DFT results

Mn3PtNi2 in Pmma was studied in DFT (PBEsol), where its energy of formation equals 0.0 eV per atom.
Within DFT (PBEsol), Ca3NbAu4 in P4/mmm is found to have a lowest optical phonon at the zone centre (negative if imaginary) of 36.98 cm⁻¹.